Simulation summary

Crystal & Symmetry & Theory & Result \\
\hline
KCe(SO4)2 & P-1 & HSE06 & calculated E_g^dir 4.82 eV \\
double perovskite Ba2CaMoO6 & - & GW (G₀W₀@r2SCAN) & calculated E_g^dir 3.93 eV; QP weight at the VBM 0.74; quasiparticle residue at the bottom of the conduction band 0.79; calculated band-gap energy (incl. SOC) 3.86 eV; calculated direct gap E_g,dir with spin-orbit coupling included 3.93 eV \\
LuAgOTe & P4/nmm & HSE06 & calculated E_g^dir 1.94 eV; calculated band-gap energy (incl. SOC) 1.65 eV; calculated direct gap E_g,dir with spin-orbit coupling included 1.65 eV \\
C2H3CuN4S & P2_1/c & HSE06 & calculated E_g^dir 3.73 eV; calculated band-gap energy (incl. SOC) 3.62 eV \\